DFT results

When the band of the O-H stretch of OH bonded to Si (one mode per cell) at the reacting site before the step O-Hf(C5H5)(OH)2* + H2O → O-Hf(OH)3* + CpH (earlier: HfCp(NMe2)3 binds at O-H and loses NMe2 as HNMe2, then H2O replaces the grafted group's NMe2 with OH, releasing HNMe2 (twice)) on (101)-oriented alpha-cristobalite SiO2 with 4.9 Q3 Si-OH surface sites per nm² (cell covering 1.6 square nanometres) is calculated with r²SCAN+rVV10 (remark: such values missed their lab check in r2SCAN+rVV10), the band position (harmonic approximation) is 3777 cm⁻¹, the anharmonic wavenumber estimated from a Morse potential is 3587 cm⁻¹ and the harmonic band position after H → D exchange is 2750 cm⁻¹.